We ran r2SCAN+rVV10 on (Sc + Ta)-doped rutile TiO2 (8-f.u. cell, Ti sites substituted with 1 Sc and 1 Ta) (lowest in energy of the arrangements tried, relaxed to σ_ij = 0, Cm space group, indexed on the ideal rutile cell with a ≤ b) (remark: not checked against measurements; functionals give different space groups; the cell is polar, so this may be a frozen ferroelectric's response; undoped rutile TiO2 comes out much too soft; includes local shifts around the defects) and found that its ionic polarisation using formal charges is 3.5 μC/cm². When TiO2 in its rutile form ((110) film strained 50% of the way to the lattice of RuO2, space group Cmm2, the ideal rutile cell's axes a ≤ b) is calculated with PBEsol (remark: not checked against measurements; functionals disagree on how polar it is; the cell is polar, so this may be a frozen ferroelectric's response; undoped rutile TiO2 comes out much too soft), the ionic polarisation using formal charges is 21.7 μC/cm². We ran LDA on perovskite SrTiO3 with 1 Al for Ti and 1 interstitial H in 8 formula units (lowest arrangement found, stress-free, space group P1, pseudocubic axes a ≤ b ≤ c) (remark: not checked against measurements; the cell is polar, so this may be a frozen ferroelectric's response; omits the quantum motion that keeps real SrTiO3 non-polar; includes local shifts around the defects) and found that its ionic polarisation using formal charges is 7.7 μC/cm². We ran PBEsol on (Al + Ta)-doped rutile TiO2 (8-f.u. cell, Ti sites substituted with 1 Al and 1 Ta) (most stable candidate in the search, 0% biaxially strained (001) layer with Cm symmetry, rutile prototype axes with b ≥ a) (remark: not checked against measurements; the cell is polar, so this may be a frozen ferroelectric's response; undoped rutile TiO2 comes out much too soft; includes local shifts around the defects) and found that its ionic polarisation using formal charges is 7.4 μC/cm².